DFT results

| crystal | symmetry | case | method | remark | result |
|---|---|---|---|---|---|
| AsB | F-43m, cubic | Frank partial bounding an extrinsic stacking fault, Burgers vector 1/3⟨111⟩, line along ⟨110⟩, fault plane (111), core structure: 5/7 ring, with every atom fourfold, dipole array with cores 17 Å apart | dielectric-dependent r²SCAN hybrid on r²SCAN geometries | the same calculation in r2SCAN missed its lab check; the cell has little or no gap, so it may not be converged; an electronic state is unsure | ΔE_core per unit dislocation length, referenced to the structure most stable in r2SCAN, averaged over the As-core and B-core dislocations 0.043 eV/Å |
| interstitial molecular N2 in amorphous In2O3 | - | adjacent to a void, where the charge 0 state is an N2 molecule with no metal bound to either N, Fermi energy at the conduction band edge, relative to gaseous N2 | HSE | a learned potential made the glass; not checked against measurements; without dispersion; one site in one model | formation energy in charge state 0 1.11 eV |
| Si36O75H6 model of amorphous SiO2 with a 1:6 OH-to-Si ratio | - | one Ar atom, at the bottleneck of one simulation cell, centered 0.73 Å from the nearest atom of the unperturbed glass, shortest guest–host contact Ar···H 2.52 Å | transition-state theory on r²SCAN+rVV10 | not checked against measurements; the glass is a bond-switching model; uncertain by an order of magnitude or more; a real film may be far more permeable | cell-specific log10 permeability (mol/(m s Pa), dilute gas, T = 25 °C) -29.3; cell-specific log10 permeability (mol/(m s Pa), dilute gas, T = 200 °C) -23.6; cell-specific log10 permeability (mol/(m s Pa), dilute gas, T = 400 °C) -20.6 |
| α-quartz SiO2 | P3221 | Ge on Si's site, charge -1, spin 1/2, about C1 symmetry, nucleus: O with 1 Si at 1.59 Å and 1 Ge at 1.80 Å, 1.8 Å from the atom with the most spin | PBEsol on HSE06 geometries | a lower, rearranged state exists | isotropic part of the ¹⁷O hyperfine tensor -47.8 MHz; axial component of the ¹⁷O hyperfine tensor, (A∥ − A_iso)/2 -4.88 MHz; ¹⁷O nuclear quadrupole coupling e²Qq/h -5.57 MHz; spin density integrated over the atom's Voronoi cell 0.034 electrons |
| the reaction AlH3* + RhCl3* → AlH3Cl* + RhCl2* on Rh(111) | - | - | RPBE//rev-vdW-DF2 | this method puts whole depositions too far uphill | reaction energy at infinite separation of the adsorbed species -1.19 eV |
| C adatom on bcc Mo(211), one per surface cell | - | simulation cell covering 146 Å² of surface | r²SCAN | not checked against measurements | share of surface-reflected electrons that conserve k∥ 0.62; R_inter (fraction of electrons reflected into another band) 0.31 |
| amorphous Si3N4 with 4.3 NH2 and 4.3 NH per nm², carrying the product of N-H* + Ru(EtCp)(dmpd) → N-Ru(EtCp)* + Hdmpd | - | reaction Ru(EtCp)* + H2 → RuH(EtCp)* + H* (with that H on an atom that held the fragment), 1.16 nm² cell, gas at 10 Pa | transition-state theory on r²SCAN+rVV10 | not checked against measurements; a higher saddle may lie on the way; an unconfirmed saddle; from a constrained structure, not a true saddle; includes a rearrangement of the surface; its edge-sharing tetrahedra may be unusually reactive; one patch of a glass that a learned potential made; the precursor's own reaction is doubtful; the product can fall back, so it assumes a further step that takes 1 s; the reference surface relaxed to a lower form; the slab has a lower form | log₁₀ of the net reaction rate per surface site (s⁻¹) at 150 °C, side reactions ignored -8.9; log₁₀ of the net reaction rate per surface site (s⁻¹) at 250 °C, side reactions ignored -9.3; log₁₀ of the net reaction rate per surface site (s⁻¹) at 350 °C, side reactions ignored -9.5; log₁₀ of the net reaction rate per surface site (s⁻¹) at 450 °C, side reactions ignored -9.7 |
| CTa | Fm-3m, cubic | O interstitial, ground-state configuration, O adjacent to 1 C | r²SCAN | - | q_Bader(O) -1.31 e; O Bader volume 7.8 Å³ |